Simulation summary

Formula	Case	Theory	Remark	Distance from N to O (the nearest O) [Å]	Stretching force constant between N and O (the nearest O) [eV/Å²]	Distance from N to Zn (the 2 nearest Zn) [Å]	Stretching force constant between N and Zn (the 2 nearest Zn) [eV/Å²]
wurtzite ZnO	N interstitial, charge +1, 2 unpaired electrons	PBEsol	from a small supercell, whose images affect the defect strongly	1.27	50.2	2.01	4.4